DFT results

## Pb2ZrTiO6 (PZT 50/50) [Pmm2]
MACE-MPA-0+D3(BJ) (machine-learned potential) results
atomic volume: 14 Å3/atom

## Ga2AlAs3 [Imm2], -0.8% uniaxial strain along [010]
DFT (PBEsol) results
calculated electronic band gap: 0.8 eV

## Sc2Ga2AlN5 [I-4m2]
PET-OMAD-S (machine-learned potential) results
C44: 73.28 GPa

## GaAl [R-3m], -2% biaxial strain in the (0001) plane
rSCAN results
density of states within about 0.2 eV of the Fermi energy: 0.374 states/eV per atom

## CaPb5SnGeO2 [Amm2]
DFT (r2SCAN) results
density of states within about 0.2 eV of the Fermi energy: 0.191 states/eV per atom

## In3GaP3Bi [Pmm2]
DFT (r2SCAN) results
density of states within about 0.2 eV of the Fermi energy: 0.032 states/eV per atom

## MgTa2O6 (magnesium tantalate) [Cmmm]
RPBE results
effective mass of electrons: 0.96 m0

## BaCrSb2 [I4/mmm]
DFT (PBE) results
remark: not the ground state
ρ: 5.756 g/cm^3
mean nearest-neighbour distance: 3.079 Å
unit-cell parameter a: 4.547 Å
cell length c: 24.16 Å
avg. NN distance at the Cr site (4 neighbors): 2.762 Å

## Ba2TiPbO6 [P4/mmm], under 2.5 GPa
DFT (r2SCAN) results
calculated electronic band gap: 0.5 eV

## Fe3Co2Ni7 [Pmmm], -2% biaxial strain in the (001) plane
DFT (PBE) results
density of states within about 0.4 eV of the Fermi energy: 0.827 states/eV per atom
spin polarization P close to the Fermi level: -55.18 %
maximum atom-resolved spin moment: 2.781 Bohr magnetons
strain energy: 7.477 meV atom⁻¹
average in-plane normal stress (+ tensile, − compressive): -5.548 GPa

## NbWS4, nanosheet, under an in-plane biaxial strain of +1%
DFT (PBEsol) results
density of states within about 0.2 eV of the Fermi energy: 0.428 states/eV per atom
strain energy: 2.810 meV atom⁻¹
avg. in-plane σ_2D (tension > 0): 1.579 N/m

## BaZrS2 [R-3m], under uniaxial strain of +0.75% in the [1-100] direction
DFT (PBE) results
unit-cell parameter a: 3.959 Å
cell length c: 20.90 Å
ρ: 5.163 g/cm^3
mean nearest-neighbour distance: 2.775 Å
smallest first-neighbour distance of sulfur: 2.667 Å
maximum distance from S to its first-shell neighbors: 2.673 Å